{"formula": "cyclo[C(CH(CH3)2)CHCHC(CH2)CHCH](ads) on Ru(0001)", "xc": "rev-vdW-DF2", "net Bader charge on the adsorbate [e]": -0.46, "work function change on adsorption (one adsorbate per 1.59 nm²) [eV]": -0.91, "highest harmonic wavenumber of the adsorbate [cm-1]": 3063}